First-principles data

low-density amorphous structure of InGaZnO4 at 4.75 grams per cubic centimetre, O atom (neighbours Ga at 1.83 Å (which has 4 O), Zn at 1.96 Å (4 O), In at 2.18 Å (3 O); 3.1 Å from the defect) at an O vacancy holding one H (charge 0; as H on metal; the missing O was bonded to 2 In and 1 Zn; nearest metals In at 2.1 Å, Zn at 2.5 Å, In at 2.5 Å, Zn at 2.6 Å and Zn at 3.7 Å) by HSE06 on r2SCAN geometries (remark: not checked against measurements; a learned potential made the glass; this form is never the stable one in HSE06) → one-third of the trace of the ¹⁷O hyperfine tensor -81.0 MHz, principal ¹⁷O hyperfine coupling constant of smallest magnitude -68.0 MHz, principal ¹⁷O HFCC (middle in magnitude) -69.0 MHz, principal ¹⁷O hyperfine coupling constant of largest magnitude -106 MHz